{"formula": "tetragonal Hf₅Fe₄In", "sg": "P4/mmm", "xc": "DFT-r2SCAN", "remark": "metallic, and in good metals electrons carry most of the heat", "Pugh's ratio B/G": 2.19, "longitudinal sound velocity [km/s]": 4.17, "vt [km/s]": 2.22, "mean sound velocity vm [km/s]": 2.48, "Debye temperature [K]": 289, "glass limit of κ_lat [W m⁻¹ K⁻¹]": 0.73}
{"formula": "rhombohedral NpI₂F", "sg": "R3m", "xc": "DFT-HSE06", "computed smallest direct band-gap energy Eg,dir [eV]": 2.92}
{"formula": "tetragonal Ni₆AlAs", "sg": "P4/mmm", "xc": "DFT-r2SCAN", "electronic DOS at the Fermi energy [per eV per atom]": 0.56}
{"formula": "LaHfF7", "sg": "P21", "xc": "DFT-r2SCAN", "average Bader volume of La [Å^3]": 17.9, "average Bader volume of Hf [Å^3]": 9.8, "average Bader volume of F [Å^3]": 16.5}
{"formula": "hexagonal La₃PdAl₃Ge₂", "sg": "P6̄2m", "xc": "DFT-r2SCAN", "absorption cross section per unit volume of a small sphere in water from 400 to 700 nm [μm²/μm³]": 13, "absorption cross section per unit volume of a small sphere in water from 700 to 1350 nm [μm²/μm³]": 3.8}
{"formula": "hexagonal LiNb₂B₆", "sg": "P6/mmm", "xc": "DFT-r2SCAN", "absorption cross section per unit volume of a small sphere in water from 400 to 700 nm [μm²/μm³]": 15, "absorption cross section per unit volume of a small sphere in water from 700 to 1350 nm [μm²/μm³]": 4.9}
{"formula": "hexagonal Sc₁₀Bi₃Sb₃", "sg": "P6̄2m", "xc": "DFT-r2SCAN", "total spin magnetization with SOC [μB per formula unit]": 2.96}
{"formula": "BaPdAuGa2", "sg": "P4/nmm", "xc": "DFT-r2SCAN", "density [g/cm^3]": 8.74}